Simulation summary

(NH4)2CsCr(O2)4 (I-42m) by r2SCAN -> splitting of the conduction edge between the spins 0.01 eV
cesium chromium triiodide (Pbcn) by r2SCAN+rVV10 -> splitting of the conduction edge between the spins 0.00 eV
KCrF3 (I4/mcm) by r2SCAN+rVV10 -> splitting of the conduction edge between the spins 0.00 eV
TaVBr6 (P-31m) by r2SCAN+rVV10 -> splitting of the conduction edge between the spins 0.00 eV
KCrSe2 (R-3m) by r2SCAN -> splitting of the conduction edge between the spins 0.73 eV
copper iron selenide (P-42m) by r2SCAN -> splitting of the conduction edge between the spins 0.00 eV
MnFe2Cl7 (P-1) by r2SCAN+rVV10 -> splitting of the conduction edge between the spins 2.25 eV
ZnNi3CoO4(PO4) (Cm) by r2SCAN -> splitting of the conduction edge between the spins 1.27 eV
LuCrSe3 (Fddd) by r2SCAN+rVV10 -> splitting of the conduction edge between the spins 0.04 eV
Fe2VF6 (P42/mnm) by r2SCAN+rVV10 -> splitting of the conduction edge between the spins 0.00 eV
FeRhO3 (R-3) by r2SCAN+rVV10 -> splitting of the conduction edge between the spins 0.00 eV
Cs2MnS2 (Ibam) by r2SCAN+rVV10 -> splitting of the conduction edge between the spins 0.00 eV